crystal  symmetry  system  method  result
Ta2NbMoP4  Pm  -  PET-OMat-S (machine-learned potential)  Hill shear modulus 89.28 GPa; Young's modulus (Voigt–Reuss–Hill average) 227.9 GPa; Hill-averaged Poisson ratio 0.276; polycrystalline longitudinal sound velocity 5.733 km/s; transverse sound velocity vt of the polycrystalline aggregate 3.187 km/s; Debye temperature derived from elastic moduli 420.0 K
PbSb₂Te₄  R-3m  +3% biaxial strain in the (0001) plane  DFT (LDA)  strain energy 12.31 meV atom⁻¹; mean biaxial stress (tension positive) 2.030 GPa